DFT results

* Zr_Ta in a-Ta2N, averaged over sites: PBEsol on r2SCAN geometries (remark: not checked against measurements; a learned potential made the glass) ΔE_sub, reference: bulk Zr, bulk Ta -0.55 eV
* one Ti-for-Si substitution 1.4 Å deep in NiSi2(111) with Si termination: RPBE on rescaled rev-vdW-DF2 geometries (remark: the same calculation in rev-vdW-DF2 missed its lab check on pure metals) E_sub (Ti replacing Si, solid Ti and Si as references) -0.14 eV, segregation energy E_seg with respect to the same type of site at a depth of 4.6 Å (negative if this site is favoured) 0.37 eV
* Rh(111) slab with a single P-for-Rh substitution at 4.3 Å depth: RPBE on rescaled rev-vdW-DF2 geometries (remark: the same calculation in rev-vdW-DF2 missed its lab check on pure metals) substitutional impurity formation energy (μ_P set by gaseous PH3 minus 3/2 H2, μ_Rh by bulk solid Rh) 0.13 eV
* Hf substituting for one Ti atom at a depth of 1.8 Å in Si-terminated C54 TiSi2(111), lattice constants ordered a < b < c: BEEF-vdW on rescaled rev-vdW-DF2 geometries (remark: the same calculation in rev-vdW-DF2 missed its lab check on pure metals; the clean surface is partly reconstructed) E_sub (Hf replacing Ti, solid Hf and Ti as references) -0.03 eV, segregation energy E_seg with respect to the same type of site at a depth of 4.7 Å (negative if this site is favoured) -0.42 eV
* W substituting for one Co atom at a depth of 3.0 Å in Co/Si-terminated CoSi(100): BEEF-vdW on rescaled rev-vdW-DF2 geometries (remark: the same calculation in rev-vdW-DF2 missed its lab check on pure metals; the clean slab may be magnetic) formation energy of substitutional W on the Co site, referenced to solid W and ferromagnetic solid Co 2.13 eV
* Mo(110) slab with a single C-for-Mo substitution at 2.1 Å depth, structural relaxation displaces carbon from the site: r2SCAN+rVV10 on rescaled rev-vdW-DF2 geometries (remark: the same calculation in rev-vdW-DF2 missed its lab check on pure metals; a host atom moved far off its site) E_sub (C from CH4(g) − 2 H2(g), Mo to Mo(s)) 3.52 eV, segregation energy E_seg with respect to the same type of site at a depth of 4.4 Å (negative if this site is favoured) -0.61 eV
* substitutional W at the Ir site 0.8 Å below the Si-terminated IrSi(011) surface, c > a > b cell setting: rev-vdW-DF2 (remark: this method missed its lab check on pure metals) E_sub (W replacing Ir, solid W and Ir as references) 1.87 eV, segregation energy E_seg with respect to the same type of site at a depth of 3.5 Å (negative if this site is favoured) 0.23 eV
* O in place of one Si atom 2.1 Å below the Sc-terminated ScSi(010) surface, axes c < a < b, O relaxes off the site: rev-vdW-DF2 (remark: this method missed its lab check on pure metals) substitutional formation energy E_f (μ_O from gaseous H2O minus H2, μ_Si from bulk solid Si) -0.18 eV, segregation energy E_seg with respect to the same type of site at a depth of 5.4 Å (negative if this site is favoured) -0.25 eV
* Cu_Ta in a-TaC, averaged over sites: PBEsol on r2SCAN geometries (remark: not checked against measurements; a learned potential made the glass) ΔE_sub, reference: bulk Cu, bulk Ta 2.84 eV
* Br in place of one Si atom 0.6 Å below the Si-terminated hexagonal MoSi2(10-11) surface, structural relaxation displaces bromine from the site: RPBE on rescaled rev-vdW-DF2 geometries (remark: the same calculation in rev-vdW-DF2 missed its lab check on pure metals) formation energy of substitutional Br on the Si site relative to HBr(g) − 1/2 H2(g) and Si(s) 0.06 eV, segregation energy E_seg with respect to the same type of site at a depth of 4.5 Å (negative if this site is favoured) -4.79 eV
* Hf in place of one Ta atom 0.8 Å below the Si-terminated TaSi2(10-12) surface: r2SCAN+rVV10 on rescaled rev-vdW-DF2 geometries (remark: the same calculation in rev-vdW-DF2 missed its lab check on pure metals) E_sub (Hf replacing Ta, solid Hf and Ta as references) -0.20 eV, segregation energy E_seg with respect to the same type of site at a depth of 4.2 Å (negative if this site is favoured) -0.26 eV
* Al in place of one Co atom 3.8 Å below the Co/Si-terminated CoSi2(110) surface: r2SCAN+rVV10 on rescaled rev-vdW-DF2 geometries (remark: the same calculation in rev-vdW-DF2 missed its lab check on pure metals) formation energy of substitutional Al on the Co site, referenced to solid Al and ferromagnetic solid Co 2.34 eV
* Nb(110) slab with a single F-for-Nb substitution at 2.2 Å depth, structural relaxation displaces fluorine from the site: BEEF-vdW on rescaled rev-vdW-DF2 geometries (remark: the same calculation in rev-vdW-DF2 missed its lab check on pure metals) formation energy of substitutional F on the Nb site relative to HF(g) − 1/2 H2(g) and Nb(s) 2.17 eV, segregation energy E_seg with respect to the same type of site at a depth of 4.6 Å (negative if this site is favoured) 0.19 eV
* Ru(10-10) slab with a single Ni-for-Ru substitution at 4.6 Å depth: rev-vdW-DF2 (remark: this method missed its lab check on pure metals) formation energy of substitutional Ni with respect to elemental solid Ru and ferromagnetic bulk Ni 0.32 eV
* N-terminated (10-11) surface of epsilon-phase TaN containing one B-on-Ta point defect at a depth of 0.9 Å, structural relaxation displaces boron from the site: BEEF-vdW on rescaled rev-vdW-DF2 geometries (remark: the same calculation in rev-vdW-DF2 missed its lab check on pure metals) substitutional impurity formation energy (μ_B set by gaseous BH3 minus 3/2 H2, μ_Ta by bulk solid Ta) 0.99 eV, segregation energy E_seg with respect to the same type of site at a depth of 3.3 Å (negative if this site is favoured) -1.68 eV
* single O_Si defect 4.4 Å beneath the Si-terminated t-WSi2(112) surface, structural relaxation displaces oxygen from the site: BEEF-vdW on rescaled rev-vdW-DF2 geometries (remark: the same calculation in rev-vdW-DF2 missed its lab check on pure metals) substitutional formation energy E_f (μ_O from gaseous H2O minus H2, μ_Si from bulk solid Si) 3.58 eV
* Ir(100) slab with a single Ti-for-Ir substitution at 1.8 Å depth: rev-vdW-DF2 (remark: this method missed its lab check on pure metals; the real surface reconstructs, unlike this one) E_sub (Ti replacing Ir, solid Ti and Ir as references) -2.85 eV, segregation energy E_seg with respect to the same type of site at a depth of 3.8 Å (negative if this site is favoured) -0.46 eV
* Ru_Zr in a-Ru50Zr50, averaged over sites: RPBE on r2SCAN geometries (remark: not checked against measurements; a learned potential made the glass; only 1 site gave a value) ΔE_sub, reference: bulk Ru, bulk Zr 1.81 eV
* one Ge-for-Si substitution 0.4 Å deep in NbSi2(10-12) with Si termination: r2SCAN+rVV10 on rescaled rev-vdW-DF2 geometries (remark: the same calculation in rev-vdW-DF2 missed its lab check on pure metals) E_sub (Ge replacing Si, solid Ge and Si as references) -0.17 eV, segregation energy E_seg with respect to the same type of site at a depth of 4.1 Å (negative if this site is favoured) -0.55 eV
* Pt(111) slab with a single Ta-for-Pt substitution at 4.6 Å depth: BEEF-vdW on rescaled rev-vdW-DF2 geometries (remark: the same calculation in rev-vdW-DF2 missed its lab check on pure metals) E_sub (Ta replacing Pt, solid Ta and Pt as references) -3.52 eV
* Sn in place of one Rh atom 2.3 Å below the Al/Rh-terminated RhAl(110) surface: rev-vdW-DF2 (remark: this method missed its lab check on pure metals; metastable, as a structure with a displaced host atom lies over 1 eV lower) energy to substitute tin for rhodium, with solid α-tin and solid rhodium as reservoirs 3.32 eV, segregation energy E_seg with respect to the same type of site at a depth of 4.3 Å (negative if this site is favoured) -1.11 eV
* S substituting for one Ni atom at a depth of 0.3 Å in Ni/Si-terminated NiSi(111), off-site relaxation of S, indices for a cell with b < a < c: RPBE on rescaled rev-vdW-DF2 geometries (remark: the same calculation in rev-vdW-DF2 missed its lab check on pure metals) E_sub (S vs. H2S(g) − H2(g), Ni vs. FM solid Ni) 0.25 eV, segregation energy E_seg with respect to the same type of site at a depth of 4.0 Å (negative if this site is favoured) -3.11 eV
* Mo occupying a single Si vacancy 1.4 Å below the MnP-type RhSi(011) surface with Si termination, c > a > b cell setting: rev-vdW-DF2 (remark: this method missed its lab check on pure metals; a whole plane shifted sideways, so it may depend on the slab's size) E_sub (Mo replacing Si, solid Mo and Si as references) 3.09 eV
* Cu(100) slab with a single Ni-for-Cu substitution at 5.4 Å depth: BEEF-vdW on rescaled rev-vdW-DF2 geometries (remark: the same calculation in rev-vdW-DF2 missed its lab check on pure metals) formation energy of substitutional Ni with respect to elemental solid Cu and ferromagnetic bulk Ni -0.02 eV